Computed values

compound	space group	system	theory	remark	result
LaTlO3	P6_3cm, No. 185	-	DFT-r2SCAN	-	heat of formation -2.28 eV/atom
Hf2ReIr	P4/mmm	-	DFT-r2SCAN	-	density 17.62 g/cm3; E_coh 7.64 eV/atom; N(E_F) 0.313 per eV per atom
Al2CdMgLi2P4	I-4, No. 82	-	DFT-r2SCAN	-	bulk modulus B_0 69 GPa
AuHg2	P63/mmc	(11-26) surface	r²SCAN+rVV10	perhaps lowered by a distortion	surface energy 0.50 J m⁻²
SbB3S6	P-1	gap: HSE06, wavelength: 589, thickness: 500	r²SCAN with spin-orbit coupling, by independent particles and with the shift to HSE06's gap, at long wavelengths	-	independent-particle refractive index with SOC in the long-wavelength limit 2.25; static-limit birefringence Δn(0) at the independent-particle level (SOC included) 0.505
Ta2Sc3S10	P-1, No. 2	-	r²SCAN+D4	-	heat of formation -1.56 eV/atom
Ir3In3Ge4	Im-3m	-	DFT-r2SCAN	-	heat of formation -0.33 eV/atom
Ir9CdSn8Bi2	P-3m1	-	DFT-r2SCAN	-	density 12.89 g/cm3; energy relative to competing phases 59 meV per atom; E_coh 4.95 eV/atom; N(E_F) 0.41 per eV per atom
ReCu2Cl6	P-3, No. 147	-	DFT-r2SCAN	-	density 4.23 g/cm3; energy relative to competing phases 39 meV per atom; E_coh 3.32 eV/atom
CsCuAl2Se4	Ima2	-	HSEsol	-	average volume per atom 30.9 Å³/atom
BiSbO3	Imma, No. 74	-	DFT-r2SCAN	-	bulk modulus B_0 23 GPa
Cu3TmI3Cl3	C2/m, No. 12	-	DFT-r2SCAN	4f moments left out	net magnetic moment μ 0.00 μ_B/atom